Formula  System  Functional  Remark  Result
P42/nmc HfO$_2$ containing 3.12 cation% Si and non-compensating O vacancies on 3.12% of the O sublattice  relaxed lattice parameters and positions (zero stress), one Hf$_{31}$SiO$_{62}$ SQS, no configurational averaging  HSE06  not checked against measurements; the tetragonal cell is distorted, and is tetragonal only on average  calculated E$_{gap}$ (counting any defect levels) 2.51 eV
Ru$_3$(CO)$_{12}$(s)  molecular solid, P21/c, 4 f.u. per primitive cell  rev-vdW-DF2  -  mean Ru-C bond length 1.926 Å; mean Ru-Ru bond length 2.885 Å; shortest intermolecular oxygen–carbon contact distance 3.16 Å; closest intermolecular O···O contact 2.94 Å; closest intermolecular C···C contact 3.59 Å; shortest intermolecular ruthenium–oxygen contact distance 4.06 Å
one Bi adatom on free-standing monolayer 1H-MoS$_2$ with one Mo replaced by Re  adsorbed state, 81-atom supercell of the sheet  HSE06+rVV10 on r2SCAN+rVV10 geometries  the spin state depends on the k-mesh  highest occupied level relative to vacuum on the atom side -4.66 eV; lowest unoccupied eigenvalue aligned to the electrostatic vacuum potential on the atom's side -4.20 eV
gaseous SrI2  name: strontium diiodide  binary-encounter-Bethe (BEB) theory on Hartree-Fock orbitals with an ωB97M-V threshold  not checked against measurements  total electron-impact ionization cross section at the peak 15.8 Å²; electron impact energy at maximum σ$_{ion}$ 46 eV